DFT results

r²SCAN+rVV10 run on Fm-3m NaH(100) on Fd-3m Ge(111), fit 3 finished: work of separation = 0.923 J/m², shortest distance across = 1.61 Å, interface dipole = -2.71 eV
r²SCAN+rVV10 run on Mg₃Sb₂(0001) (P3̄m1) deposited on MoTe₂(0001) (P6₃/mmc) finished: work of separation = 0.365 J/m², shortest distance across = 3.05 Å, interface dipole = -0.245 eV
r²SCAN+rVV10 run on HfO₂(100) (P4₂/nmc) deposited on InP(110) (F4̄3m) finished: work of separation = 0.738 J/m², shortest distance across = 2.07 Å, interface dipole = -1.57 eV
r²SCAN+rVV10 run on Fm-3m SrS(100) on P-4m2 Si3Ge(210) [diamond structure (310)] finished: work of separation = 0.633 J/m², shortest distance across = 2.29 Å, interface dipole = -1.86 eV